At the HSE06 hybrid DFT level, a random solid solution of BaₓSr₁₋ₓO (x = 0.246) (#225) shows a bandgap calculated with spin–orbit coupling (SOC) of 4.15 eV.
According to HSE06 hybrid DFT, a carbon–carbon defect pair (C_{Al}–C_{Al}) in corundum (Al₂O₃) (remark: C_Al–C_Al(-4) may not be converged; C_Al–C_Al(-6) may not be converged) has a (−4/−6) defect level above the top of the valence band of 6.93 eV and a (−4/−6) defect level below the bottom of the conduction band of 1.18 eV.